First-principles data

compound & symmetry & case & functional & remark & result \\
\hline
AlGa2PtLa & Imm2 & - & optB88-vdW & - & density of states within about 0.2 eV of the Fermi level 0.465 states/eV per atom \\
Zn2IrSr & R3m & under biaxial strain of -1.5% in the (0001) plane & DFT (LDA) & - & density of states within about 0.2 eV of the Fermi level 0.462 states/eV per atom; mean Fermi velocity 4.190 10⁵ m/s \\
CuMoNb & P4/nmm & - & TM & - & density of states within about 0.2 eV of the Fermi level 0.816 states/eV per atom \\
barium digermanide (BaGe2) & I4_1/amd & in the BaSi2 lattice & SCAN & - & density of states within about 0.2 eV of the Fermi level 0.325 states/eV per atom \\
GaIn2NSb2 & P3m1 & under biaxial strain of +3% in the (11-20) plane, other dimensions fixed & DFT (PBEsol) & - & density of states within about 0.2 eV of the Fermi level 0.246 states/eV per atom; Drude plasma energy (mean over directions) 2.052 eV; resistivity times mean free path, ρλ (mean over directions) 59.30 10⁻¹⁶ Ω m²; energy relative to the unstrained cell 17.50 meV/atom; mean in-plane stress, positive in tension 3.345 GPa \\
Sn2PbFe3 & P6/mmm & - & HSE12s & not the ground state & density of states within about 0.2 eV of the Fermi level 0.331 states/eV per atom; spin polarisation near the Fermi level 0.94 %; largest spin moment on one atom 3.227 μB \\
V3HfSi2C2 & P3m1 & - & DFT (r2SCAN) & - & density of states within about 0.2 eV of the Fermi level 0.485 states/eV per atom \\
NbSiP & P4/nmm & - & DFT (PBEsol) & - & density of states within about 0.2 eV of the Fermi level 0.226 states/eV per atom \\